HSE06 hybrid DFT gives AuCu3Hg4 (space group P4/mmm, tetragonal) (remark: doubtful: it includes the strain energy of another functional's geometry) an enthalpy of formation of 0.08 eV/atom.
HSE06 hybrid DFT predicts that As2KTa (space group I-42d, tetragonal) (under biaxial strain of +0.8% in the (001) plane) has a computed VBM–CBM gap of 1.00 eV.
DFT-LDA predicts that Al2AsPSe8 (space group C2, monoclinic) has an average volume per atom of 24.4 Å³/atom.
r2SCAN meta-GGA predicts that BaCrO6SrTa (space group F-43m, cubic) (at 2 gigapascals) (remark: not the ground state; without LO-TO splitting) has a highest Γ-point phonon frequency of 839 cm⁻¹.
DFT (PBEsol) predicts that PtRu2Ta (space group I-4m2, tetragonal) has an enthalpy of formation of -0.38 eV/atom.
SevenNet-l3i5 (machine-learned potential) predicts that NbVW2 (space group P4/mmm, tetragonal) (remark: without LO-TO splitting) has a highest Γ-point phonon frequency of 250 cm⁻¹.
DFT (PBEsol) gives GaIr2Ti (space group I4/mmm, tetragonal) a c13 of 195.4 GPa, a c33 of 372.4 GPa, a c44 of 118.8 GPa, a direction-averaged ω_p of 5.189 eV, a bare in-plane plasma frequency ω_p,ab of 2.357 eV and a bare c-axis plasma frequency ω_p,c of 8.346 eV.
DFT-LDA predicts that CaCuRuSi2 (space group I-4m2, tetragonal) has an average volume per atom of 15.7 Å³/atom.
DD-RSH-CAM gives BiCdF8Sb (space group Cm, monoclinic) a computed VBM–CBM gap of 7.59 eV.
r2SCAN meta-GGA gives AuSr2 (space group Pnnm, orthorhombic) (under biaxial strain of -1.2% in the (010) plane) an average volume per atom of 41.0 Å³/atom.
rev-vdW-DF2 predicts that AgNi7 (space group Fm-3m, cubic) has an average volume per atom of 11.5 Å³/atom.
SG4 predicts that BeSTeZn (space group Pm, monoclinic) (remark: doubtful) has a hole effective mass (harmonic mean over directions) of 0.468 m0.
HISS gives GeIn2S (space group I-42d, tetragonal) a computed VBM–CBM gap of 1.02 eV.
HSE06 hybrid DFT predicts that AlAu4Ca2GaMg2 (space group C222, orthorhombic) has a computed VBM–CBM gap of 0.00 eV.
RS-DDH predicts that AuCdCsSe2 (space group Cmme, orthorhombic) ((001) plane strained biaxially by +1.5%, remaining dimensions unchanged) has a computed direct band gap of 3.557 eV.
DFT-LDA predicts that Al2GaN2P (space group P3m1, trigonal) (-0.75% axial strain in the [11-20] direction) has a DOS near E_F (about ±0.2 eV) of 0.093 states/eV per atom, an E(ε) − E(0) of 0.439 meV per atom and a uniaxial stress (tension positive) of -1.323 GPa.